Computed values

crystal, case, method, remark, (+2/0) charge transition level above the a-InGaZnO4 VBM [eV]
O vacancy near the amorphous SiO2/amorphous InGaZnO4 interface (model 2), "interface 1, depth 1.7 Å into a-SiO2, 2 silicon neighbors", r2SCAN meta-GGA, one site in one model; includes a wider rearrangement of the stack; not converged with the cell's size; the same calculation in HSE06 missed its lab check, 1.39